Task: estimate the M06-SX result for AgGa2AsSeS [C2221] (remark: doubtful: it includes the strain energy of another functional's geometry).
Answer: mixing energy relative to AgGa2AsSe2 and AgGa2AsS2 in the I-4m2 structure -3.693 meV per atom